Computed values

bismuth sulfide Bi2S3 [R-3c], +1.6% uniaxial strain along [0001], other dimensions held by HSE (remark: without LO-TO splitting) => highest phonon wavenumber at q = 0 (without LO–TO splitting) 297 1/cm